DFT results

1. HfSnC2 (Cm): PET-MAD-S 1.6 (machine-learned potential) (remark: doubtful: the cell and its end members may not have kept one structure) energy of mixing ΔE_mix (reference states: SnC and HfC, both in space group P63mc) 198.3 meV per atom